First-principles data

According to r2SCAN+rVV10, AlIrCl6 (C2/c) has a density of 3.42 g cm⁻³, an energy relative to competing phases of 63 meV per atom and an atomization energy per atom of 3.64 eV per atom.
According to r2SCAN meta-GGA, V9S16 (C2/m, #12) has an elastic shear modulus of 17 GPa and an elastic modulus (E) of 42 GPa.
At the HSE06 hybrid DFT level, pentacalcium fluoride triphosphate (P63/m, #176) shows a theoretical E_g^dir of 7.53 eV.
At the r2SCAN+rVV10 level, the (0 1 0) surface plane of Cs2HfO3 (Cmce, #64) shows a surface energy σ of 0.2 J m⁻².
At the HSE06 hybrid DFT level, MgZnS2 (P3m1) shows an average volume per atom of 19 Å^3/atom.
At the r2SCAN+rVV10 level, Mn2AlN3 (P3m1, #156) shows an average volume per atom of 11 Å^3/atom.
At the r2SCAN+rVV10 level, W3TeS5 (C2/m, #12) shows a magnetization M of 0.0 μB per atom.
At the r2SCAN+rVV10 level, BiBeSiBO6 (Pca21, #29) shows a theoretical VBM–CBM gap of 4.5 eV.
At the RPA, on RPBE's structures level, the (0 1 1) surface plane of MnP-type platinum monogermanide (Pnma, #62) (sites: 2) shows a ΔE_ads of CO at the RPA level of -0.35 eV.
At the r2SCAN+rVV10 level, NaInP2S6 (R3, #146) shows an elastic shear modulus of 16 GPa and an elastic modulus (E) of 40 GPa.
According to r2SCAN meta-GGA, La3V2N6 (I4/mmm, #139) has a density of 6.58 g cm⁻³, an energy relative to competing phases of -140 meV per atom, an atomization energy per atom of 6.07 eV per atom and a D(E_F) of 0.25 per eV per atom.
According to r2SCAN meta-GGA, the (10-11) surface plane of Rh3Se8 (R-3, #148) (slab: large) has a hydrogen adsorption energy calculated with the r²SCAN functional of -0.49 eV, a ΔE_ads(OOH) at the r²SCAN level of 3.48 eV and an E_ads(H) − E_ads(OOH) (r²SCAN) of -3.97 eV.
According to r2SCAN+rVV10, CuAlCOCl4 (P-1, #2) has an elastic shear modulus of 5 GPa and an elastic modulus (E) of 12 GPa.
According to r2SCAN+rVV10, CaSn2S3 (P-3m1) has a magnetization M of 0.0 μB per atom.
According to r2SCAN meta-GGA, the (2 1 0) surface plane of YNiGa (Pnma, #62) (spin polarization neglected) has an E_vac − E_F of 3.4 eV.
According to DFT (PBEsol), WOsIr2 (P2/m) has a bulk modulus B_0 of 384 GPa.
According to r2SCAN meta-GGA, Sr6Ge5N2 (Pmmn, #59) has an enthalpy of formation of -0.8 eV per atom.
According to r2SCAN meta-GGA, the (1 1 0) surface plane of Zn16SiTe15 (I-43m, #217) has a non-dissociative CH4 adsorption energy with the r2SCAN functional of -0.14 eV.
According to r2SCAN+rVV10, the (0 0 1) surface plane of GdIn13Se21 (P1, #1) has a surface energy σ of 0.1 J m⁻².
According to r2SCAN meta-GGA, the (1-10) surface of Mg11BeSnSi11As24 (P1) (remark: may be polar) has a surface energy σ of 0.9 J m⁻².
At the r2SCAN meta-GGA level, the (3 2 1) surface plane of Ir3Ge7 (Im-3m, #229) shows a surface energy σ of 1.0 J m⁻².
At the r2SCAN meta-GGA level, the (10-10) surface plane of K7AsTeS (P63mc, #186) shows a non-dissociative NH3 adsorption energy with the r2SCAN functional of -0.57 eV.
According to r2SCAN meta-GGA, the (0 0 1) surface plane of ZrCuSb2 (Pmmn, #59) has an E_vac − E_F of 5.0 eV.
According to r2SCAN meta-GGA, Nb13VAlB30 (P-6m2, #187) has a magnetization M of 0.0 μB per atom.